[GGA-PBE] BeMgO2 (#156): V/N = 9.6 Å^3/atom